Calculated properties

InP, V_In–Se_P center, charge -2
functional: r²SCAN
remark: such values missed their lab check, which had only other elements; one k-point can split like atoms by about 0.3 eV
mean initial-state P 2p binding energy shift of 3 atoms at 2.8 Å from the defect centre, relative to the pristine crystal: -1.01 eV
mean initial-state In 3d binding energy shift of 3 atoms at 3.3 Å from the defect centre, relative to the pristine crystal: -0.16 eV
mean initial-state In 3d binding energy shift of 6 atoms at 4.2 Å from the defect centre, relative to the pristine crystal: -0.61 eV
mean initial-state In 3d binding energy shift of 3 atoms at 5.0 Å from the defect centre, relative to the pristine crystal: -0.63 eV

orthorhombic antipolar ZrO2 (space group No. 61, Pbca) containing magnesium on 6.25% and tungsten on 6.25% of its cation sites, stress-free, one quasi-random Zr28Mg2W2O64 cell
functional: r2SCAN+rVV10
ECN of O: 3.3
average bond distance of O to its bonded neighbors: 2.125 Å

a-InGaZnO (In:Ga:Zn = 2:1:3), O atom (bonded to 3 Zn; to 1 In and 3 Zn without the defect; 1.48 Å from the defect) at an O vacancy holding two H (charge +2; as one H on metal and a hydroxyl; the missing O was bonded to 3 In and 1 Zn; nearest metals In at 2.0 Å, Zn at 2.3 Å, In at 2.4 Å, In at 2.8 Å and Zn at 2.8 Å)
functional: r²SCAN
remark: such values missed their lab check; a learned potential made the glass; the sign means little, as η is near 1
¹⁷O quadrupole coupling C_Q (eQV_zz/h): 3.04 MHz
asymmetry parameter of the nuclear quadrupole interaction: 0.95

β-Si3N4(0001) with 6.0 NH2/nm² and 6.0 NH/nm², band of the symmetric N-H stretch of hydrogen-bonded NH2 bonded to Hf and Si (one mode per cell) at the reacting site after the step N-H* + HfCl4 → N-HfCl3* + HCl, 1.5 nm² cell
functional: GGA-PBEsol
remark: the product may have lower forms
mean internuclear distance r of the bonds taking part in the stretch: 1.033 Å

HF2⁻ attack on a SiF3-OSiH3 cluster representing SiO2 with Si–O bond rupture in aqueous medium, 3 further explicit waters, etchant at 1 mol/L, associative path
functional: ωB97M-V/SMD//B3LYP-D4
remark: this method missed its lab check
relative Gibbs energy of TS1 (Si-F bond forming and H transfer, 25 °C, separated reactants taken as zero): 16.4 kJ/mol

GaN (P63mc), Co on Ga's site at the threading edge (a-type) dislocation, Burgers vector 1/3⟨11-20⟩, line along [0001], glide plane (1-100), core structure: 8 ring, one defect per 10.4 Å of line
functional: HSE06 on r2SCAN geometries
remark: not checked against measurements
most stable charge state at the dislocation core with the Fermi level at mid-gap: -1 e
most stable charge state in the bulk with the Fermi level at mid-gap: -1 e
(0/-1) transition level above the bulk valence band maximum for the defect at the dislocation core: 1.52 eV
(+1/0) transition level above the bulk valence band maximum for the defect in bulk material: 0.08 eV
(0/-1) transition level above the bulk valence band maximum for the defect in bulk material: 1.48 eV

wurtzite AlN (P63mc), O on N's site next to Si on Al's site, charge +1, spin 1/2, about Cs symmetry, nucleus: Al with 4 N at 1.87 to 1.90 Å, 6.38 Å from the atom with the most spin, mean of 2 alike
functional: HSE
remark: this charge is never the stable one; rough, as it's sensitive to the k-mesh; the isotropic part lacks core polarization
smallest-magnitude principal value of the ²⁷Al hyperfine tensor: 5.45 MHz
intermediate-magnitude principal component of A(²⁷Al): 5.75 MHz
²⁷Al principal hyperfine constant A_ii (largest in magnitude): 5.95 MHz

a-ZrO2/a-Al2O3 stack, O atom (bonded to 3 Al at 1.74 to 1.85 Å; 2.4 Å from the defect's centre; 3.0 Å into the amorphous Al2O3 from the interface) at an O vacancy (charge 0; 2.0 Å into the amorphous Al2O3 from the interface) in a stack
functional: r2SCAN ΔSCF on HSE06 geometries
remark: atoms' shifts narrowly missed their lab check; one small model of the interface
change in the same atom's O 1s binding energy on introducing the defect: 0.27 eV

α-cristobalite SiO2(101) with 4.9 Q³ silanols/nm², O atom (in C2H6GaO3; bonded to C and O) of the adsorbed product of the step O-GaMe2* + O3 → O-GaMe(OOOMe)* (earlier: GaMe3 binds at O-H and loses Me as CH4), coverage 0.61 per nm²
functional: r2SCAN ΔSCF on r2SCAN+rVV10 geometries
remark: its lab check passed, but had no case like this; the product may have lower forms
binding energy E_b of the oxygen 1s level with respect to the vacuum level of the surface without adsorbates (calibrated to one measured line): 538.99 eV
binding energy offset of the oxygen 1s photoemission peak from the substrate's own peak: 1.01 eV
initial-state component of the O 1s binding energy shift with respect to the substrate line: 1.30 eV
final-state (screening) contribution to the O 1s binding energy shift from the substrate line: -0.29 eV

N-covered Al(100) at a coverage of 6.3 N atoms/nm², starting from the clean surface, reaction 1/2 N2(g) → N(surface), 1.27 nm² cell
functional: r2SCAN+rVV10
remark: this method missed its lab check; a rebuilt layer, which a real surface needn't reach
average reaction energy from zero to this coverage: -1.97 eV
mean ΔE_rxn from 3.1 nm⁻² up to this coverage: -2.22 eV

amorphous ternary oxide containing indium and gallium in a mole ratio of 1 to 2, In atom (neighbours O at 2.07, 2.07, 2.11, 2.12 and 2.42 Å; nearest metal Ga at 3.16 Å; 4.35 Å from the defect) at an O vacancy with one H 2.4 Å away (charge 0; as H on metal; the missing O was bonded to 2 In and 1 Ga; the metals nearest to the vacant site are Ga at 1.7 Å, In at 2.0 Å, In at 2.6 Å, In at 3.1 Å and Ga at 3.5 Å)
functional: r²SCAN
remark: not checked against measurements; a learned potential made the glass; this method's Ga and In couplings were 30 to 70% too small in two measured radicals; the isotropic part lacks core polarization; this form is never the stable one in HSE06
¹¹⁵In hyperfine tensor average (A_xx + A_yy + A_zz)/3: 86.5 MHz
¹¹⁵In hyperfine coupling tensor principal component (smallest in magnitude): 84.6 MHz
¹¹⁵In HFCC (intermediate-magnitude principal component): 84.9 MHz
largest-magnitude principal value of the ¹¹⁵In hyperfine tensor: 89.9 MHz

TaSi2 (#180), Fe impurity, rich limits set by the pure elements or spontaneous vacancies, ignoring other compounds
functional: r²SCAN
remark: not checked against measurements
activation energy for interstitial diffusion at equilibrium under Ta-rich conditions, referenced to the most stable site: 4.01 eV
activation energy for interstitial diffusion at equilibrium under Si-rich conditions, referenced to the most stable site: 3.64 eV

reaction Al(N(CH3)2)(EtCp)* → Al(EtCp)* + N(CH3)2* on Al-terminated NiAl(100)
functional: harmonic transition-state theory on rev-vdW-DF2
remark: this method missed its lab check on barriers; an adsorbate's ring lies on the surface, and has nearly left its metal
log10 of the rate constant of the forward reaction in s⁻¹ at 200 °C: 2.5
log10 of the rate constant of the forward reaction in s⁻¹ at 300 °C: 4.5
log10 of the rate constant of the forward reaction in s⁻¹ at 400 °C: 5.8
log10 of the backward rate constant in site⁻¹ s⁻¹ at 300 °C and unit coverages: 5.2

monoclinic ZrO2 (P21/c), Mn on Zr's site, charge -2, spin 5/2, about C1 symmetry, nucleus: O with 3 Zr at 2.11 to 2.20 Å and 1 Mn at 2.23 Å, 2.23 Å from the atom with the most spin, mean of 2 alike
functional: HSE
¹⁷O A-tensor eigenvalue of smallest magnitude: -4.94 MHz
¹⁷O principal hyperfine coupling constant (middle by magnitude): -5.08 MHz
largest-magnitude principal value of the ¹⁷O hyperfine tensor: -7.77 MHz
core correction A_1c to the ¹⁷O Fermi-contact hyperfine coupling: 0.39 MHz

a-Zr2Al2O7, one triplet O2 molecule
functional: transition-state theory on rev-vdW-DF2 on r2SCAN+rVV10 geometries
remark: not checked against measurements; a learned potential made the glass; the search can miss sites where the gas takes an electron or reacts; for the intact gas, which may also react with the glass; may be too low, as a cell with no path isn't counted; uncertain by an order of magnitude or more; a real film may be far more permeable; in some cells the gas is partly an ion, which semilocal DFT favours, or some of the gas's spin passes to the glass, or a lower path may be missing
log₁₀[P/(mol m⁻¹ s⁻¹ Pa⁻¹)] for the dilute gas at 25 °C, 3-cell median: -89.6
log₁₀[P/(mol m⁻¹ s⁻¹ Pa⁻¹)] for the dilute gas at 200 °C, 3-cell median: -62.2
log₁₀[P/(mol m⁻¹ s⁻¹ Pa⁻¹)] for the dilute gas at 400 °C, 3-cell median: -48.3

perovskite SrZrO3 with 1 Mg for Zr and 2 Ta for Zr in 8 formula units, lowest arrangement found, stress-free, space group P-1
functional: r2SCAN+rVV10
remark: not checked against measurements
ECoN(Mg): 5.9
largest deviation of Mg from its ideal lattice site: 0.00 Å
average length of the bonds to tantalum: 1.989 Å
shortest Ta–ligand distance: 1.958 Å
ECoN(Ta): 6
largest deviation of Ta from its ideal lattice site: 0.00 Å